DFT-r2SCAN predicts that TiV2Mn4Ga (space group I4/mmm, tetragonal) has a highest magnetic moment on any atom of 2.54 Bohr magnetons, a net magnetization of 0.40 T and a magnitude of the spin polarisation P at the Fermi energy of 20 %.
DFT-r2SCAN predicts that TiRuO4 (space group P-421m) has a highest magnetic moment on any atom of 1.06 Bohr magnetons, a net magnetization of 0.00 T and a magnitude of the spin polarisation P at the Fermi energy of 0.00 %.
r2SCAN+U predicts that Li2LaCu3Ru2O12 (space group Pn-3, cubic) (remark: the magnetic order is undecided) has a highest magnetic moment on any atom of 0.98 Bohr magnetons, a net magnetization of 0.17 T, a magnitude of the spin polarisation P at the Fermi energy of 98 % and a ferromagnetic stabilization energy relative to the lowest competing magnetic order of -38 meV per magnetic atom.
DFT-r2SCAN gives WCo6Si (space group P-6m2, hexagonal) (remark: the magnetic order is undecided) a highest magnetic moment on any atom of 1.30 Bohr magnetons, a net magnetization of 0.75 T, a magnitude of the spin polarisation P at the Fermi energy of 7 % and a ferromagnetic stabilization energy relative to the lowest competing magnetic order of 3 meV per magnetic atom.
r2SCAN+rVV10 predicts that antifluorite K2ReCl6 (space group Fm-3m) has a highest magnetic moment on any atom of 1.81 Bohr magnetons, a net magnetization of 0.00 T and a ferromagnetic stabilization energy relative to the lowest competing magnetic order of -18 meV per magnetic atom. As measured, it has an ordered moment of 2.7 μB (for Re, neutron diffraction).
r2SCAN+U predicts that NiHf2O5 (space group P-1, triclinic) has a highest magnetic moment on any atom of 1.66 Bohr magnetons, a net magnetization of 0.00 T and a ferromagnetic stabilization energy relative to the lowest competing magnetic order of -63 meV per magnetic atom.
DFT-r2SCAN gives TaMn3Pd12 (space group P4/mmm) (remark: the magnetic order is undecided) a highest magnetic moment on any atom of 4.21 Bohr magnetons, a net magnetization of 0.69 T, a magnitude of the spin polarisation P at the Fermi energy of 40 % and a ferromagnetic stabilization energy relative to the lowest competing magnetic order of 3 meV per magnetic atom.
DFT-r2SCAN gives YCr2Fe2Al8 (space group Fmmm) a highest magnetic moment on any atom of 2.85 Bohr magnetons, a net magnetization of 0.23 T, a magnitude of the spin polarisation P at the Fermi energy of 20 % and a ferromagnetic stabilization energy relative to the lowest competing magnetic order of -130 meV per magnetic atom.